According to DFT-r2SCAN, BaIn2(P2O7)2 in #15 has an ε_∞ of 2.76, an ionic dielectric constant of 7.00, a refraction index of 1.66, a birefringence Δn of 0.024, a normal-incidence reflectance below the band gap of 0.062 and an electronic polarizability α_e of 24.9 Å³ per formula unit.
At the HSE06 + SOC level, n-type carriers in Ba2InO3Cl in #129 shows a S at carrier concentration 1e+18 cm⁻³ and T = 900 K of -527 uV/K, a S at carrier concentration 1e+19 cm⁻³ and T = 900 K of -332 uV/K and a S at carrier concentration 1e+20 cm⁻³ and T = 900 K of -158 uV/K.
At the r²SCAN+rVV10 level, Y2Ti2O5Te2 in #139 (T = 600 K) (remark: metallic, and in good metals electrons carry most of the heat; the lattice part leaves out scattering by electrons, so may be too high) shows a phonon thermal conductivity along the a axis of 4.0 W m⁻¹ K⁻¹ and a κ_L along b of 4.0 W m⁻¹ K⁻¹.
At the r²SCAN + SOC level, ScRhSi2 in Pnma (remark: The undoped crystal's own electrons and holes change the coefficient by 10 μV/K or more up to 10²¹ per cm³ at 300 K, up to 10²¹ at 600 K and up to 10²¹ at 900 K, and the second set's often at heavier doping and lower temperature too. Those values hang on the overlap, and on giving electrons and holes the same relaxation time. HSE06 gives these bands no gap) shows a thermopower S (undoped, T = 300 K) of 2 uV/K, a thermopower S (undoped, T = 600 K) of 6 uV/K and a thermopower S (undoped, T = 900 K) of 9 uV/K.
At the r²SCAN+U level, Zn2Al3CrO8 in R-3m shows an rms vibrational amplitude of zinc along a single axis at T = 298 K of 0.065 Å, an rms vibrational amplitude of aluminum along a single axis at T = 298 K of 0.058 Å, an rms vibrational amplitude of chromium along a single axis at T = 298 K of 0.053 Å and an rms vibrational amplitude of oxygen along a single axis at T = 298 K of 0.062 Å.
According to DFT-r2SCAN, the O 1s XPS peak of CaFeSi2O6 in #15 (reference: IrO2, in space group 136) has a binding energy E_B (E_VBM = 0) of 532.58 eV, a core-level ΔE_b of 2.58 eV, an initial-state shift of 0.14 eV and a screening contribution to the core-level shift of 2.44 eV.
According to r²SCAN+rVV10 and r²SCAN, Sr3SeS2 in P-3m1 has a Raman shift Δν̃ of the most intense peak of 143 1/cm, an integrated intensity of the strongest Raman line as a percentage of the total of 68, a scattering efficiency of the strongest Raman-active phonon of 9.1 ×10⁻⁹ per cm per sr, a Raman efficiency (total) of 13 ×10⁻⁹ per cm per sr and an average electronic dielectric constant of 4.45.
According to DFT-r2SCAN, LaAlTeO6 in #163 has a vibrational Helmholtz free energy at 50 K of 75 meV per atom, a vibrational Helmholtz free energy at 100 K of 73 meV per atom, a vibrational Helmholtz free energy at 200 K of 65 meV per atom, a vibrational Helmholtz free energy at 298 K of 51 meV per atom, a vibrational Helmholtz free energy at 600 K of -28 meV per atom and a vibrational Helmholtz free energy at 1000 K of -187 meV per atom.
At the r²SCAN+U level, La3WO7 in #11 (remark: has imaginary modes) shows a frequency of the most unstable phonon mode of -37 1/cm and a high-frequency edge of the phonon DOS of 806 1/cm.
At the HSE06 + SOC level, n-type carriers in BIBO (BiB3O6) shows a S at carrier concentration 1e+18 cm⁻³ and T = 900 K of -716 uV/K, a S at carrier concentration 1e+19 cm⁻³ and T = 900 K of -518 uV/K, a S at carrier concentration 1e+20 cm⁻³ and T = 900 K of -322 uV/K and a S at carrier concentration 1e+21 cm⁻³ and T = 900 K of -148 uV/K.
At the DFT-r2SCAN level, Ag2HgGeS4 in #121 shows an rms vibrational amplitude of silver along a single axis at T = 298 K of 0.206 Å, an rms vibrational amplitude of mercury along a single axis at T = 298 K of 0.180 Å, an rms vibrational amplitude of germanium along a single axis at T = 298 K of 0.104 Å and an rms vibrational amplitude of sulfur along a single axis at T = 298 K of 0.136 Å.
According to HSE06 + SOC, n-type carriers in SrP3 in #12 has a maximum power factor per unit relaxation time (PF/τ) at 300 K of 7.8 ×10¹⁰ W/(m K² s), a maximum power factor per unit relaxation time (PF/τ) at 600 K of 22 ×10¹⁰ W/(m K² s) and a maximum power factor per unit relaxation time (PF/τ) at 900 K of 37 ×10¹⁰ W/(m K² s).
According to DFT-r2SCAN, HfTe3 in #11 has a plasma energy ħω_p of 2.9 eV, a Fermi-surface rms of the electron group velocity of 0.53 ×10⁶ m/s, an electron–phonon coupling-weighted log-average phonon energy ħω_log of 9.4 meV, a root-mean-square phonon energy ħω_2 weighted by electron–phonon coupling of 12 meV, an electron-phonon coupling constant λ times mean square phonon energy of 110 meV² and a phonon energy ħω where cumulative λ(ω) reaches λ/2 of 11 meV.
At the DFT-r2SCAN level, face-centered cubic Rh shows an average linear thermal expansivity at T = 300 K of 8.5 ppm/°C, an average linear thermal expansion coefficient between 300 and 1000 K of 9.1 ppm/°C, a mean linear CTE at 300 K (full QHA) of 8.9 ppm/°C, an electronic part of the thermal expansion of 0.2 ppm/°C, an average Gruneisen parameter at 300 K of 2.39 and a thermal pressure slope α_V·K_T at 300 K of 7.0 MPa/K. When it is measured, the linear thermal expansion coefficient is 8.4 10⁻⁶/K (fcc) and the Grüneisen parameter is 2.29 (298 K).
At the r²SCAN + SOC level, Zr3Sn2S8 in #12 (remark: The undoped crystal's own electrons and holes change the coefficient by 10 μV/K or more up to 10¹⁸ per cm³ at 600 K and up to 10¹⁹ at 900 K, and the second set's often at heavier doping and lower temperature too. Those values hang on the gap, and on giving electrons and holes the same relaxation time. r2SCAN usually makes a gap too narrow. HSE06 gives these bands a gap of 1.03 eV) shows a largest principal value of the undoped σ/τ tensor at 600 K of 0.013 ×10¹⁸ per Ω m s, a largest principal value of the undoped σ/τ tensor at 900 K of 0.20 ×10¹⁸ per Ω m s, an electrical conductivity divided by relaxation time (undoped, second-best conducting axis, 600 K) of 0.010 ×10¹⁸ per Ω m s, an electrical conductivity divided by relaxation time (undoped, second-best conducting axis, 900 K) of 0.17 ×10¹⁸ per Ω m s, a smallest eigenvalue of the σ/τ tensor at zero doping and 600 K of 0.0078 ×10¹⁸ per Ω m s and a smallest eigenvalue of the σ/τ tensor at zero doping and 900 K of 0.12 ×10¹⁸ per Ω m s.
According to HSE06 + SOC, hole carriers in Sn2OF2 in #12 has a S at carrier concentration 1e+18 cm⁻³ and T = 300 K of 618 uV/K, a S at carrier concentration 1e+19 cm⁻³ and T = 300 K of 420 uV/K, a S at carrier concentration 1e+20 cm⁻³ and T = 300 K of 224 uV/K and a S at carrier concentration 1e+21 cm⁻³ and T = 300 K of 65 uV/K.